Simulation summary

HfSSe [R3m], sheet, 4 layers
functional: PBEsol
remark: doubtful: the gap is so narrow that the bands may be crossed or inverted
theoretical energy gap: 0.07 eV

C$_2$INb$_3$ [P$\bar{3}$m1]
functional: r²SCAN
DOS near E$_F$ (about ±0.4 eV): 0.458 states/eV per atom

Ba3TaTi2O9 [P2/m], Fe substituting for Ti, 1 in 4
functional: HSE06
total magnetic moment per cell: 4 Bohr magnetons
maximum local spin moment: 3.502 Bohr magnetons

Ga$_2$PSb [R3m], (11$\bar{2}$0) slab, 4.1 Å thick layer
functional: r²SCAN+D3(BJ)-ATM
ionisation energy: 5.39 eV

CoFe [P2/c], (001) surface, 5.7 Å film
functional: PBEsol
net spin moment: 2.24 μB/atom

SnBiSbTe4, neutral Te vacancy (next to 3 Sb and 3 Sn) in a sheet, 28-atom cell
functional: HSE06@PBE
remark: doubtful
EA: 4.07 eV

wurtzite InSb [P6$_3$mc], (10$\bar{1}$0) slab, 4.0 Å thick layer
functional: PBE
ionisation energy: 4.83 eV
lab value: InSb (F-43m): ionisation energy 4.77 eV (photothreshold)

GeSe$_2$ [I$\bar{4}$2d], (110) slab, 8.5 Å thick layer
functional: PBE
ionisation energy: 6.11 eV

AlB2-type B$_2$Ta, (11$\bar{2}$0) slab, 6.2 Å thick layer
functional: rSCAN
remark: doubtful: it includes the strain energy of another functional's geometry
surface energy per unit area: 2.38 J m⁻²

AlInN$_4$Sc$_2$ [Pmm2]
functional: PET-OMat-S+D3(BJ) (machine-learned potential)
remark: doubtful: the cell and its end members may not have kept one structure
mixing energy relative to ScInN$_2$ and ScAlN$_2$ in the Pmmn structure: 65.94 meV/atom

spinel Al$_2$CdS$_4$
functional: PBE
K$_0$: 80 GPa
lab value: Al2CdS4 (tetragonal, I-4): bulk modulus 44.6 GPa

HfNbC2 [Pmmn], neutral Nb vacancy, 32-atom cell
functional: PBE
mean outward displacement of first-shell atoms from the defect site: 0.079 angstrom
maximum host-atom displacement Δr$_{max}$: 0.108 angstrom

Co$_2$CrO$_6$Pd$_3$ [C2/m], (010) slab, 8.5 Å thick layer
functional: SevenNet-0 (machine-learned potential)
surface energy per unit area: 0.65 J m⁻²

Fe$_6$NiPt [P$\bar{6}$m2]
functional: PBEsol
remark: doubtful: it relaxed to a cell whose proportions differ from the given one's by over 8%
theoretical energy gap: 0.00 eV

HfPtSi [F$\bar{4}$3m], V$_{Hf}$ (q = 0) defect, supercell of 24 atoms
functional: PBEsol
mean outward displacement of first-shell atoms from the defect site: -0.067 angstrom
maximum host-atom displacement Δr$_{max}$: 0.067 angstrom

Cr2CGe MAX phase [P63/mmc], neutral H interstitial, 32-atom cell
functional: LAK
DOS near E$_F$ (about ±0.4 eV): 0.833 states/eV per atom

GeO$_4$Sn [I4$_1$md], (110) slab, 7.0 Å thick layer
functional: HSE06@PBE
EA: 6.14 eV

BN [P$\bar{6}$m2], O$_{N}$ defect (site 1 of 2), 1/18 substitution
functional: LDA
remark: doubtful: it includes the strain energy of another functional's geometry
energy of substitution: 1.52 eV

ScCd3 [P63/mmc]
functional: PBEsol
DOS near E$_F$ (about ±0.4 eV): 0.567 states/eV per atom

GeO$_4$Si [P2$_1$], (100) slab, 4.4 Å thick layer
functional: PBE
EA: 4.38 eV

O$_6$Pt$_3$Zn [Cmmm], V$_{Pt}$ (q = 0) defect (4-fold site), supercell of 30 atoms
functional: r²SCAN
mean outward displacement of first-shell atoms from the defect site: -0.018 angstrom
maximum host-atom displacement Δr$_{max}$: 0.431 angstrom

AsMoP$_3$W [Cm], V$_{W}$ (q = 0) defect, pure-element reservoirs, 36-atom supercell
functional: r²SCAN
remark: doubtful: it includes the strain energy of another functional's geometry
E$_f$: 2.08 eV

ErP [Fm$\bar{3}$m], (001) slab, 5.6 Å thick layer
functional: PBEsol
remark: not the ground state
DOS near E$_F$ (about ±0.2 eV): 3.190 states/eV per atom
spin polarisation of the electronic states near the Fermi level: -91.95 %
maximum local spin moment: 2.671 Bohr magnetons

Ga$_2$N$_3$Sc [P6$_3$mc], Cd$_{Ga}$ defect (site 1 of 2), 25% Cd-doped
functional: revPBE
theoretical gap between the highest occupied and lowest unoccupied levels: 0.000 eV